DFT results

compound & symmetry & system & theory & remark & result \\
\hline
wz-ZnO with a cation-site Mg concentration of 8.33% & - & cell and ions relaxed to zero stress, single Zn44Mg4O48 SQS cell & r²SCAN+rVV10 & - & Zn effective coordination number 4.0; mean bond length around Zn 1.968 Å; Mg effective coordination number 4.0; mean bond length around Mg 1.958 Å; O effective coordination number 4.0; mean bond length around O 1.967 Å \\
Ru & P63/mmc & Te on Ru's site at the top of the slip by 1/3[-12-10] on (10-10) & PBEsol on r²SCAN geometries & not checked against measurements & segregation energy at the site closest to the fault plane (negative = bound) -0.948 eV \\
β-Si3N4(0001) with 6.0 surface NH2 and 6.0 surface NH species per square nanometre & - & reaction N-SiH(NMe2)2* + N2H4 → N-SiH(NMe2)(NHNH2)* + HNMe2 (co-reactant's ligand exchange; following N-H* + SiH(NMe2)3 → N-SiH(NMe2)2* + HNMe2; the grafted Si is bonded to one NH of the surface), 1.50 nm² surface cell & transition-state theory on RPBE//r²SCAN+rVV10 & r2SCAN+rVV10 missed its lab check on barriers; a higher saddle may lie on the way & log rate (base 10, s⁻¹ per free site) with the gas at 1 Torr as the initial state, at 100 °C -22.1; log rate (base 10, s⁻¹ per free site) with the gas at 1 Torr as the initial state, at 200 °C -17.2; log rate (base 10, s⁻¹ per free site) with the gas at 1 Torr as the initial state, at 300 °C -14.0; log rate (base 10, s⁻¹ per free site) with the gas at 1 Torr as the initial state, at 400 °C -11.7 \\
the reaction Mo(N(CH3)2)4* → Mo(N(CH3)2)3* + N(CH3)2* on Mo(110) precovered with 3.4 C2H5 per nm² & - & 1.75 nm² cell & harmonic transition-state theory on rev-vdW-DF2 & this method missed its lab check on clean surfaces' barriers; may be too fast, as any rise to the separated fragments isn't counted & log10 of the forward rate coefficient in s⁻¹ at 200 °C 8.7; log10 of the forward rate coefficient in s⁻¹ at 300 °C 9.5; log10 of the forward rate coefficient in s⁻¹ at 400 °C 10.1; common logarithm of the reaction probability per surface collision from the gas phase at 300 °C, layer blocking not included 0.0 \\
N(CH3)2* + SiBr* formation from SiBrN(CH3)2* on the (210) plane of TiSi with a terminating Si layer (unit cell edges b < c < a) & - & - & harmonic transition-state theory on RPBE//rev-vdW-DF2 & - & log10 of the forward rate coefficient in s⁻¹ at 200 °C 5.3; log10 of the forward rate coefficient in s⁻¹ at 300 °C 6.8; log10 of the forward rate coefficient in s⁻¹ at 400 °C 7.9; lg(k_rev/s⁻¹) at 300 °C, site-normalised, unit coverages 10.8 \\
amorphous Ga-Zn oxide (Ga:Zn = 1:5) & - & O atom (neighbours Zn at 1.82 Å (which has 3 O), Zn at 2.00 Å (4 O), Zn at 2.06 Å (4 O), Zn at 2.16 Å (4 O); 2.46 Å from the defect) at an O vacancy (charge +2; the missing O was bonded to 4 Zn; nearest metals Zn at 2.1 Å, Zn at 2.3 Å, Zn at 2.3 Å, Zn at 2.4 Å and Zn at 2.9 Å) & LAK ΔSCF on r²SCAN geometries & not checked against measurements; a learned potential made the glass; without the cell's charged background, about 0.2 eV higher per unit of positive charge & O 1s chemical shift in binding energy, referenced to the average of all O sites in the defect-free film 0.23 eV \\
gas-phase dissociative ionization e⁻ + ZnH(OEt) → ZnH + OEt⁺ (rearranged) + 2 e⁻ & - & - & B2GP-PLYP-D3(BJ)//ωB97X-D3(BJ) & not checked against measurements & thermodynamic threshold energy at 0 K 10.04 eV \\
wz-AlN:Mg,Zr with 12.5% Mg and 12.5% Zr as percentages of all cation sites & - & 0 GPa, one Al36Mg6Zr6N48 quasirandom supercell, spatially uniform +P to −P switching through P6_3/mmc & GGA-PBEsol & the same calculation in r2SCAN+rVV10 missed its lab check; real films switch at far lower fields & homogeneous-switching coercive field from the path's steepest slope, forward 13.9 MV/cm; theoretical intrinsic coercivity from the steepest slope of the polarization-reversal path, backward 14.1 MV/cm \\
gas-phase dissociative ionization e⁻ + Mo(NtBu)F → Mo(NtBu) + F⁺ + 2 e⁻ & - & - & B2GP-PLYP-D3(BJ)//ωB97X-D3(BJ) & not checked against measurements; a ground state's spin is unsure; spin-contaminated & thermodynamic threshold energy at 0 K 23.60 eV \\
amorphous oxide of In and Zn in the atomic ratio 1:1 & - & O atom (bonded to 1 In and 3 Zn; 3.57 Å from the defect) at interstitial H (charge -1; as H on metal; nearest metals In at 1.8 Å, Zn at 1.9 Å, In at 2.5 Å, In at 2.8 Å and Zn at 2.8 Å) & r²SCAN & not checked against measurements; a learned potential made the glass; usually not the lowest form at this charge; without the cell's charged background, about 0.2 eV higher per unit of positive charge; with the core hole its sign may differ & initial-state chemical shift of the O 1s binding energy from its mean in the defect-free film 0.11 eV; defect-induced initial-state shift in the O 1s binding energy of the same atom 0.17 eV \\
a-HfO2 with an OH site density of 6.7 sites/nm² & - & reaction [C2H2N3]* + Hf(NMe2)4 → NMe2* + [C2H2N3]Hf(NMe2)3* (Hf(NMe2)4 = tetrakis(dimethylamido)hafnium) at a full inhibitor layer of 1,2,4-triazole (bound by triazole + OH* → C2H2N3* + H2O; 4.2 per nm²), 1.19 nm² supercell, gas pressure 10 Pa & transition-state theory on r²SCAN+rVV10 & not checked against measurements; an unconfirmed saddle; one patch of a glass that a learned potential made; the product can fall back, so it assumes a further step that takes 1 s; with estimated vibrations & log10 of the site-normalized net reaction rate in s⁻¹ at 150 °C, with competing channels neglected -9.8; log10 of the site-normalized net reaction rate in s⁻¹ at 250 °C, with competing channels neglected -11.9; log10 of the site-normalized net reaction rate in s⁻¹ at 350 °C, with competing channels neglected -13.3 \\
slab model of the monoclinic ZrO2 (110) surface (P21/c, free-standing, 7 cation layers) & - & pristine surface & r²SCAN+rVV10 & not checked against measurements & average bond length of 2-fold coordinated O at the surface with the lower vacuum level 1.99 Å; avg. O Bader charge (bound to 2 cations, lower-E_vac face) -1.25 e; average bond length of 3-fold coordinated O at the surface with the lower vacuum level 2.12 Å; avg. O Bader charge (bound to 3 cations, lower-E_vac face) -1.32 e \\
amorphous SiO2 with a methylated surface, used as a model of SiOCH, having 2.8 Si-CH3 and 1.4 OH per square nanometer & - & (ethylcyclopentadienyl)(pyrrolyl)ruthenium adsorbed on a full inhibitor layer of acetic acid (bound by AcOH + OH* → C2H3O2* + H2O; 0.7 per nm²), 1.45 nm² supercell & transition-state theory on HSE06-D3(BJ)//r²SCAN+rVV10 & not checked against measurements; one patch of a glass that a learned potential made; the slab may have a lower form; with estimated vibrations & Arrhenius activation energy for molecular desorption (250 °C) 0.64 eV; common logarithm of k_des in s⁻¹ for the molecularly adsorbed species leaving intact at 150 °C 10.3; common logarithm of k_des in s⁻¹ for the molecularly adsorbed species leaving intact at 250 °C 11.7; common logarithm of k_des in s⁻¹ for the molecularly adsorbed species leaving intact at 350 °C 12.7 \\
wurtzite AlN & - & Al vacancy (V_{Al}), overall spin moment 2 μB when the defect charge is -1, 1 μB when it is -2 & DD-r²SCAN & - & (-1/-2) level relative to the valence band maximum 2.96 eV; (-1/-2) level's depth below the conduction band minimum 3.69 eV \\
MoGe2 & Pnma & r2SCAN structure, axes b < a < c & r²SCAN + SOC + Boltzmann transport with a constant mean free path & the same calculation in r2SCAN missed its lab check & Hall carrier concentration nH at 295 K (from the magnitude of the mean RH) 1.02 ×10²² cm⁻³; μH/λ at 295 K (mean free path λ in nm) 0.600 cm2/V·s \\
an isolated pair of neutral H and F atoms & - & lowest electronic state found, classical scattering by the repulsive part of the potential, by centre-of-mass energy & scalar-relativistic PBE0 & not checked against measurements & transport cross section at 100 eV 0.363 Å²; transport cross section at 300 eV 0.156 Å²; transport cross section at 1000 eV 0.0423 Å² \\